* Zr5Al3 (I4/mcm, tetragonal), (110) face, top layer Zr2Al2, then 2 Zr: r2SCAN vacuum work function 4.13 eV [expt.: Zr5Al3 (phase not stated): work function = 3 eV (1550 K, approximate)]
* beta-tin tetraborate, (100) face, top layer B, then 2 O, from the bulk band edges: HSE06 ionization potential 7.38 eV